{"compound": "Ba2NbWN5", "space_group": "Cmc21, No. 36", "system": "600 K", "method": "r2SCAN meta-GGA", "median speed (heat carriers along the best direction) [km/s]": 1.8, "median lifetime (heat carriers along the best direction) [ps]": 2.3}
{"compound": "YCuZnAs2", "space_group": "P3m1, No. 156", "system": "300 K", "method": "r2SCAN meta-GGA", "median speed (heat carriers along the best direction) [km/s]": 2.0, "median lifetime (heat carriers along the best direction) [ps]": 11}
{"compound": "P2Se", "space_group": "P21/m, No. 11", "system": "300 K", "method": "r2SCAN+rVV10", "median speed (heat carriers along the best direction) [km/s]": 2.5, "median lifetime (heat carriers along the best direction) [ps]": 12}
{"compound": "CsFe(SO4)2", "space_group": "P-3, No. 147", "system": "300 K", "method": "r2SCAN+U", "median speed (heat carriers along the best direction) [km/s]": 2.0, "median lifetime (heat carriers along the best direction) [ps]": 2.5}
{"compound": "BTe", "space_group": "R-3m, No. 166", "system": "300 K", "method": "r2SCAN+rVV10", "median speed (heat carriers along the worst direction) [km/s]": 1.4, "median lifetime (heat carriers along the worst direction) [ps]": 190}
{"compound": "Bi2Te3", "space_group": "R3m, No. 160", "system": "300 K", "method": "r2SCAN+rVV10", "median speed (heat carriers along the best direction) [km/s]": 1.1, "median lifetime (heat carriers along the best direction) [ps]": 29}
{"compound": "BiSbTe", "space_group": "Pnma, No. 62", "system": "600 K", "method": "r2SCAN+rVV10", "median speed (heat carriers along the best direction) [km/s]": 0.96, "median lifetime (heat carriers along the best direction) [ps]": 4.5}
{"compound": "ferroelectric SrBi2Ta2O9", "system": "300 K", "method": "r2SCAN meta-GGA", "median speed (heat carriers along the worst direction) [km/s]": 1.9, "median lifetime (heat carriers along the worst direction) [ps]": 7.0}
{"compound": "V3WSe8", "space_group": "Cm", "system": "at 600 K", "method": "r2SCAN+rVV10", "median speed (heat carriers along the worst direction) [km/s]": 1.3, "median lifetime (heat carriers along the worst direction) [ps]": 37}
{"compound": "CaGe(PO4)2", "space_group": "C2/c, No. 15", "system": "300 K", "method": "r2SCAN meta-GGA", "median speed (heat carriers along the best direction) [km/s]": 3.1, "median lifetime (heat carriers along the best direction) [ps]": 4.0}
{"compound": "BaMnTeO6", "space_group": "P312, No. 149", "system": "600 K", "method": "r2SCAN+U", "median speed (heat carriers along the best direction) [km/s]": 2.0, "median lifetime (heat carriers along the best direction) [ps]": 4.5}
{"compound": "Rb2Pd3S4", "space_group": "Fmmm, No. 69", "system": "600 K", "method": "r2SCAN meta-GGA", "median speed (heat carriers along the best direction) [km/s]": 1.5, "median lifetime (heat carriers along the best direction) [ps]": 2.2}